PET-OMat-S (machine-learned potential) predicts that TiIr (P4/mmm) (-2.4% uniaxial strain along [001], other dimensions held) has a strain energy Es of 9.083 meV/atom and a uniaxial stress (tension positive) of -8.101 GPa.
PBE0@PBE gives Ta2NbSbO10 (#6) a theoretical band-gap energy of 4.30 eV.
mBEEF predicts that TaNiCo4 (#216) (remark: doubtful) has a ΔEf of -0.08 eV atom⁻¹.
DFT (PBEsol) predicts that Sc2MnZn (#65) (120° spin spiral) has a DOS within ~0.4 eV of EF of 1.262 states/eV per atom, a max. atomic spin moment ms of 1.312 μB and a relative total energy (ferromagnetic start = 0) of 72.34 meV per Mn atom.
r2SCAN meta-GGA predicts that CuPt-type InGaP2 (R3m configuration, 50% heteroatomic pairs) has a total energy with respect to the R3m configuration with 25% unlike-atom pairs of 1.059 meV/atom.
optPBE-vdW predicts that plutonium(III) oxysulfide (#164) (+1.6% [0001] uniaxial strain) has a max. atomic spin moment ms of 4.969 μB, a strain energy Es of 1.670 meV/atom and a uniaxial stress (tension positive) of 2.014 GPa.
MGGAC gives ScIn2Te4 (R-3m) a DOS within ~0.2 eV of EF of 0.499 states/eV per atom.
HSE06 hybrid DFT gives wurtzite ZnTe (P63mc) (+1% uniaxial strain along [11-20]) an electron effective mass m* of 0.12 m_0. As measured, unstrained ZnTe (phase not stated) has an electron mass of 0.122 m_e (3.5 K, cyclotron resonance).
WC gives SrY2S4 (#10) a ΔEf of -2.33 eV atom⁻¹.
SevenNet-l3i5 (machine-learned potential) predicts that Ag2TlNbO4 (#121) has a lowest optical phonon frequency at Γ (imaginary shown as negative) of -37.53 1/cm.
PET-MAD-S 1.6+D3(BJ) (machine-learned potential) gives CdHg3S4 (#160) a bulk modulus of 58 GPa.
HSE06+D3 gives C7H7ClO4 (#2) (ε_biax = +1.5% in the (010) plane) a theoretical band-gap energy of 3.85 eV.
SOGGA gives Ba5Cd (#12) a theoretical band-gap energy of 0.00 eV.
r2SCAN meta-GGA gives Ti2AlSi2 (#71) a DOS within ~0.2 eV of EF of 0.478 states/eV per atom, an isotropic shear modulus μ (Hill approximation) of 90.78 GPa, an E_VRH of 225.1 GPa, a νH of 0.240, a longitudinal wave speed cL in a polycrystal of 8.160 km/s and a polycrystalline transverse sound velocity of 4.775 km/s.
DFT (PBEsol) predicts that CoPt3 (#221) (+1.5% [110] uniaxial strain) has a max. atomic spin moment ms of 1.917 μB and a uniaxial stress (tension positive) of 4.068 GPa. As measured, unstrained CoPt3 (L1_2 ordered, Pm-3m) has an ordered moment of 1.64 μB (for Co, bulk, chemically ordered, polarized neutron scattering).
DFT-LDA gives SnGe3Se3Te (#38) (ε_biax = +1% in the (100) plane) a strain energy Es of 1.470 meV/atom and a mean biaxial stress (tension positive) of 1.017 GPa.